Computed values

Q: What does r2SCAN+rVV10 give for Sb4As2Se3 (space group C2/m)?
A: The ε′(633 nm) is 6.9 and the imaginary dielectric function ε2(633 nm) is 26.

Task: estimate the r2SCAN result for L12 ScRh3.
Answer: ε′(633 nm) -22 and imaginary dielectric function ε2(633 nm) 23

Q: What does r2SCAN give for Ba2Ag4Zn3Ga (space group P-4m2)?
A: The ε′(633 nm) is -14 and the imaginary dielectric function ε2(633 nm) is 18.

Task: estimate the r2SCAN result for Nb4SnB2As (space group P-6m2).
Answer: ε′(633 nm) 4.3 and imaginary dielectric function ε2(633 nm) 21

Q: What does r2SCAN give for MnPtCuGa (space group F-43m)?
A: The ε′(633 nm) is -2.0 and the imaginary dielectric function ε2(633 nm) is 11.

Task: estimate the r2SCAN result for TiNbMoGa (space group P4mm).
Answer: ε′(633 nm) 8.8 and imaginary dielectric function ε2(633 nm) 32

Task: estimate the r2SCAN result for CaNb3S6 (space group P6322).
Answer: ε′(633 nm) 13 and imaginary dielectric function ε2(633 nm) 1.2

Task: estimate the r2SCAN+rVV10 result for Ba5PbI4 (space group I4/m).
Answer: ε′(633 nm) 1.3 and imaginary dielectric function ε2(633 nm) 5.1

Task: estimate the r2SCAN result for TiTaN (space group Pnma).
Answer: ε′(633 nm) 0.65 and imaginary dielectric function ε2(633 nm) 21

Task: estimate the r2SCAN result for Sr2Al3Si (space group Pmm2).
Answer: ε′(633 nm) 12 and imaginary dielectric function ε2(633 nm) 17

Task: estimate the r2SCAN result for YTiIr2Ga (space group I-4m2).
Answer: ε′(633 nm) 11 and imaginary dielectric function ε2(633 nm) 16

Task: estimate the r2SCAN result for RhPt5Zn4 (space group P4/mmm).
Answer: ε′(633 nm) -6.1 and imaginary dielectric function ε2(633 nm) 19